Simulation summary

| crystal | symmetry | system | method | remark | result | measured |
|---|---|---|---|---|---|---|
| orthorhombic HfO9Pb3Ti2 | #65 | - | SevenNet-0 (machine-learned potential) | - | mean atomic volume 13.2 Å3/atom | - |
| ZrNbCN | P4/mmm | +3.6% biaxial strain in the (001) plane | DFT-r2SCAN | - | electronic density of states near the Fermi level (within about 0.2 eV) 0.365 states/eV per atom; average Fermi velocity 7.929 10⁵ m/s | - |
| rhombohedral BiGaIn2O6 | #146 | - | DFT-PBE | - | computed energy band gap 1.64 eV | - |
| tetragonal O7Sr3Zr2 | #139 | on the lattice of Sr3Ti2O7 | DFT-PBEsol | - | electron band mass 0.45 m0 | - |
| beta-ClCs | - | - | rSCAN | - | computed minimum direct band gap 5.356 eV | ClCs (ClCs type, Pm-3m): band gap 8.3 eV (mostly low-temperature values) |
| cubic FeO6Pb2Ta | #225 | - | SevenNet-l3i5 (machine-learned potential) | - | mean atomic volume 13.2 Å3/atom | - |
| InGa3Al2P6 | P-4m2 | -3% biaxial strain in the (110) plane | DFT-PBEsol | without LO-TO splitting | maximum zone-center phonon frequency (no LO-TO splitting) 464 cm⁻¹ | - |
| tetragonal BaO6SrTa2 | #123 | - | DFT (LDA) | - | total DOS at the Fermi energy 0.233 states/eV per atom | - |
| cubic O3SrTi | - | +1.6% uniaxial strain along [110], other dimensions held | GW (G0W0@PBE) | - | computed minimum direct band gap 3.566 eV | unstrained O3SrTi (cubic perovskite, Pm-3m): smallest direct gap 3.75 eV |
| MoCrSb4 | P2 | -1% biaxial strain in the (010) plane | DFT-PBE | - | computed energy band gap 0.00 eV | - |
| rhombohedral AlLa2O6Sc | #148 | - | PET-OMat-S (machine-learned potential) | - | mean atomic volume 12.3 Å3/atom | - |
| trigonal CGeSiSn | #156 | - | PET-OMat-S (machine-learned potential) | - | mean atomic volume 18.0 Å3/atom | - |
| half-Heusler GePtTi | - | - | HSEsol | - | computed minimum direct band gap 2.586 eV | - |
| trigonal Cd8S5Se3 | #156 | - | WC | - | directionally averaged hole effective mass (harmonic mean) 0.327 m0 | - |
| orthorhombic GeSi | #51 | +1.2% biaxial strain in the (100) plane | MACE-MPA-0 (machine-learned potential) | - | strain energy per atom 3.092 meV/atom; average in-plane normal stress (+ tensile, − compressive) 1.868 GPa | - |
| tetragonal AlIn2Sb3 | #119 | -0.5% biaxial strain in the (001) plane | DFT-PBEsol | - | strain energy per atom 0.340 meV/atom; average in-plane normal stress (+ tensile, − compressive) -0.332 GPa | - |